- CuAlCr4S8 (F-43m), +1.5% biaxial strain in the (001) plane, other dimensions held: PBEsol net magnetic moment μ 0.86 μ_B/atom
- Ni$_2$PdPt (P4mm), with the lattice vectors of CoPtNi$_2$: WC net magnetic moment μ 0.46 μ_B/atom
- CdCuO$_2$ (R3m), under uniaxial strain of +0.5% in the [0001] direction: PBE net magnetic moment μ 0.12 μ_B/atom
- Co$_6$MoTa (P4/mmm): PBEsol net magnetic moment μ 0.01 μ_B/atom
- As$_{12}$Rh$_2$V (C2/c): PBE net magnetic moment μ 0.00 μ_B/atom
- Ag$_2$Fe$_4$In$_2$Sc (P6$_3$/mmc): PBE net magnetic moment μ 0.00 μ_B/atom
- CoO$_3$Sc (P4mm), 3 GPa: PW91 net magnetic moment μ 0.38 μ_B/atom
- VZr$_7$ (P$\bar{6}$m2): BLYP net magnetic moment μ 0.16 μ_B/atom